[RPBE//rev-vdW-DF2] SiCl2I adsorbed on Si-terminated TiSi(210) (axes b < c < a) (remark: the same calculation in rev-vdW-DF2 missed its lab check; some starts fell apart, so it may be short-lived): formation energy (against HCl(g), SiH4(g), HI(g) and H2(g)) = -2.74 eV
[r2SCAN] substitutional F at the O site in amorphous InGaZnO4 quenched at 3 K/ps, original O coordination: 1 Ga at 1.85 Å, 2 Zn at 1.97 and 2.14 Å, 1 In at 2.21 Å, electron chemical potential at the CBM, referred to half a molecule each of F2 and O2 (remark: a learned potential made the glass; not checked against measurements; one site in one model; includes a lasting rearrangement of the glass): formation energy (charge -1) = 1.36 eV
[r2SCAN] O interstitial in amorphous In-Ga-Zn-O (In:Ga:Zn = 1:4:1), at a site where it rests at charge 0 as a peroxide ion, with O bonded to Ga at 1.96 Å, In at 2.28 Å, and O bonded to Ga at 1.97 Å, Ga at 2.11 Å, Fermi level at the conduction band minimum, against ½O2 (remark: a learned potential made the glass; not checked against measurements, and a related check on crystals missed; one site in one model): formation energy (charge 0) = 0.64 eV, formation energy (charge -2) = -1.01 eV
[RPBE//rev-vdW-DF2] cyclic adsorbate cyclo[C(CH3)CH2CH2CH2CHCH] on a Mo(110) slab (remark: the same calculation in rev-vdW-DF2 missed its lab check): formation energy (against CH4(g) and H2(g)) = 7.05 eV
[DD-PBE0] fluorine-on-oxygen substitutional defect in amorphous indium-gallium-zinc oxide (In:Ga:Zn molar ratio of 1:1:2), at an O site with original bond lengths of 1.84 and 1.88 Å (Ga–O) and 1.97 Å (Zn–O), E_F at the CBM, relative to ½F2 and ½O2 (remark: a learned potential made the glass; not checked against measurements; one site in one model): formation energy (charge -1) = 0.66 eV
[optB88-vdW//rev-vdW-DF2] Rh(acac)2 adsorbed on Al/Rh-terminated RhAl(110), acac: acetylacetonate (remark: the same calculation in rev-vdW-DF2 missed its lab check): formation energy (against Rh(s), CH4(g), H2O(g) and H2(g)) = 8.84 eV
[RPBE//rev-vdW-DF2] Ti(CH2) adsorbed on Si-terminated TiSi2(111) (Strukturbericht C54) (remark: the same calculation in rev-vdW-DF2 missed its lab check): formation energy (against Ti(s), CH4(g) and H2(g)) = 0.83 eV
[optB88-vdW//rev-vdW-DF2] CH3N(CH3)CH2CHN(CH3)CH3 on Al/Ni-terminated NiAl(110) (remark: the same calculation in rev-vdW-DF2 missed its lab check): formation energy (against CH4(g), NH3(g) and H2(g)) = 4.73 eV
[r2SCAN] O-site Cl in amorphous In-Ga mixed oxide ([In]:[Ga] = 1:2), at an O site with original bond lengths of 1.94 and 1.97 Å (Ga–O) and 2.19 Å (In–O), E_F at the CBM, relative to ½Cl2 and ½O2 (remark: a learned potential made the glass; not checked against measurements; one site in one model; includes a lasting rearrangement of the glass): formation energy (charge -1) = 3.09 eV
[r2SCAN] Si vacancy near the interface of SiO2 on the (0001) and (000-1) faces of 4H-SiC, 3.2 Å into the 4H-SiC from interface 1, the Si face, (0001), of 4H-SiC against SiO2, at a site bonded to 4 C, Fermi level at the VBM of 4H-SiC, against Si (remark: one site in one model; not checked against measurements): formation energy (charge -1) = 8.41 eV, formation energy (charge -2) = 10.13 eV, formation energy (charge -3) = 12.52 eV, formation energy (charge -4) = 15.40 eV
[DD-PBE0] one added water molecule (whole or as two hydroxyls) in amorphous In-Ga-Zn oxide (In:Ga:Zn = 3:1:1), at a site beside a void where it rests at charge 0 as two hydroxyls, with O bonded to In at 2.15 Å, In at 2.18 Å, Zn at 2.24 Å, and O bonded to In at 2.12 Å, In at 2.29 Å, Fermi level at the conduction band minimum, against water vapour (remark: a learned potential made the glass; not checked against measurements, and a related check on crystals missed; without dispersion; one site in one model): formation energy (charge 0) = -1.17 eV
[r²SCAN+rVV10//rev-vdW-DF2] SiHF adsorbed on the Rh (211) facet (remark: the same calculation in rev-vdW-DF2 missed its lab check; some starts fell apart, so it may be short-lived; the slab's lower magnetic state isn't used): formation energy (against HF(g), SiH4(g) and H2(g)) = -3.70 eV
[r2SCAN] defect of charge +2 consisting of holes self-trapped as a peroxide in an amorphous oxide of indium, gallium and zinc in the atomic ratio 2:1:3, on atoms within a few Å of an O site at the top of the valence band, originally bonded to Zn at 1.89 Å, Zn at 1.92 Å, Zn at 1.96 Å, In at 2.11 Å, Fermi level at the conduction band minimum, against the perfect film (remark: a learned potential made the glass; not checked against measurements, and a related check on crystals missed; one site in one model): formation energy (charge +2) = 2.22 eV
[optB88-vdW//rev-vdW-DF2] tailed-C7 adsorbed on Ir(111), tailed-C7: a ring of six bare carbon atoms with a seventh on it (remark: the same calculation in rev-vdW-DF2 missed its lab check): formation energy (against CH4(g) and H2(g)) = 13.51 eV
[RPBE//rev-vdW-DF2] cyclic adsorbate cyclo[C(CC)CCC(CH2)CHCH] on a Ru(10-15) slab (remark: the same calculation in rev-vdW-DF2 missed its lab check): formation energy (against CH4(g) and H2(g)) = 11.46 eV
[RPBE//rev-vdW-DF2] AlH(acac) adsorbed on Ni(111), acac: acetylacetonate (remark: the same calculation in rev-vdW-DF2 missed its lab check): formation energy (against Al(s), CH4(g), H2O(g) and H2(g)) = 3.83 eV
[rev-vdW-DF2] CHCHCHCCH(ads) on IrSi(011) (b < a < c setting) with outermost Si layer (remark: this method missed its lab check): formation energy (against CH4(g) and H2(g)) = 5.71 eV
[r²SCAN+rVV10//rev-vdW-DF2] dmap adsorbed on Ni/Si-terminated NiSi(010) (axes b < a < c), dmap: 1-dimethylamino-2-propoxide (remark: the same calculation in rev-vdW-DF2 missed its lab check): formation energy (against CH4(g), H2O(g), NH3(g) and H2(g)) = 2.52 eV
[DD-PBE0] an interstitial O2 molecule in amorphous In2O3, at a site beside a void where it rests at charge 0 as a triplet O2 molecule, with O bonded to In at 2.50 Å, and O bonded to no metal, Fermi level at the conduction band minimum, against O2 gas (remark: a learned potential made the glass; not checked against measurements, and a related check on crystals missed; without dispersion; one site in one model): formation energy (charge 0) = 1.33 eV, formation energy (charge -1) = -0.02 eV
[r2SCAN] an O vacancy near the interface of amorphous Al2O3 on amorphous SiO2, 5.2 Å into the amorphous Al2O3 from interface 1, at a site bonded to 4 Al, Fermi level at the VBM of amorphous Al2O3, against O2 molecules (remark: one site in one model; includes a wider rearrangement of the stack; not converged with the cell's size; not checked against measurements): formation energy (charge +1) = 3.94 eV
[RPBE on r²SCAN geometries] cubic HfN [Fm-3m, no. 225], neutral vacant N site, chemical potentials bounded by the elemental phases or spontaneous vacancy formation, competing compounds not considered (remark: not checked against measurements): formation energy (Hf-rich) = 0.00 eV, formation energy (N-rich) = 0.77 eV
[r²SCAN+rVV10//rev-vdW-DF2] CF3C(O)CCO adsorbed on the Cu (111) facet (remark: the same calculation in rev-vdW-DF2 missed its lab check): formation energy (against H2O(g), CH4(g), HF(g) and H2(g)) = 8.32 eV
[optB88-vdW//rev-vdW-DF2] Mo(NH)F4 bound to the (001) face of β-Mo2N terminated by both molybdenum and nitrogen (remark: the same calculation in rev-vdW-DF2 missed its lab check): formation energy (against Mo(s), HF(g), NH3(g) and H2(g)) = -6.18 eV
[r²SCAN+rVV10//rev-vdW-DF2] CH3C adsorbed on Si-terminated ZrSi2(021) (axes c < a < b) (remark: the same calculation in rev-vdW-DF2 missed its lab check): formation energy (against CH4(g) and H2(g)) = 1.62 eV
[optB88-vdW//rev-vdW-DF2] CCCC on Al/Sc-terminated Al3Sc(111) (remark: the same calculation in rev-vdW-DF2 missed its lab check): formation energy (against CH4(g) and H2(g)) = 6.75 eV
[r2SCAN] O vacancy near the Al2O3/4H-SiC(0001) interface, 3.4 Å into the amorphous Al2O3 from interface 1, the Si face, (0001), of 4H-SiC against Al2O3, at a site bonded to 3 Al, Fermi level at the VBM of 4H-SiC, against O2 molecules (remark: one site in one model; includes a wider rearrangement of the stack; not converged with the cell's size; not checked against measurements): formation energy (charge +1) = 6.20 eV
[HISS] one H atom captured in an O vacancy in a-InGaZnO_x (In:Ga:Zn = 4:2:3), mean across sites, E_F at CBM, reservoirs ½O2 and ½H2 (remark: a learned potential made the glass; not checked against measurements): formation energy (charge +1) = 3.61 eV
[HISS] O-site N in amorphous In-Zn mixed oxide ([In]:[Zn] = 5:1), at an O site with original bond lengths of 1.87 and 1.91 Å (Zn–O) and 2.03 Å (In–O), E_F at the CBM, relative to ½N2 and ½O2 (remark: a learned potential made the glass; not checked against measurements, and a related check on crystals missed; a single hole may be bound too weakly; one site in one model): formation energy (charge 0) = 4.63 eV
[rev-vdW-DF2] Al(N(CH3)2)(C2H5) adsorbed at the (110) face of Al3Ti with Al termination (remark: this method missed its lab check): formation energy (against Al(s), CH4(g), NH3(g) and H2(g)) = 1.24 eV
[HSE06 (relaxed in HSE06)] F interstitial in amorphous In-Ga-Zn-O (In:Ga:Zn = 1:3:2), site where it relaxes to a fluoride ion in charge state -1, d(F–Zn) = 2.07, 2.24 Å, d(F–Ga) = 2.09 Å, E_F = E_CBM, μ_F = ½E(F2) (remark: a learned potential made the glass; not checked against measurements; one site in one model): formation energy (charge -1) = -3.56 eV
[HISS] interstitial hydrogen near the interface between amorphous Al2O3 and the underlying amorphous InGaZn4O7, site in a-InGaZn4O7 at 4.4 Å from interface no. 2, bound to 1 O in the +1 state and to 1 In plus 1 Zn in the -1 state, Fermi energy at the a-InGaZn4O7 valence band edge, vs. H2 molecules (remark: one site in one model; its depth differs with its charge; not checked against measurements): formation energy (charge -1) = 3.89 eV
[HISS] O-site F in amorphous In-Ga mixed oxide ([In]:[Ga] = 1:1), O position with first-shell In at 2.05, 2.06, 2.09 Å in the undefected host, E_F at the CB minimum, (1/2)F2 and (1/2)O2 as energy references (remark: a learned potential made the glass; not checked against measurements; one site in one model): formation energy (charge +1) = -0.39 eV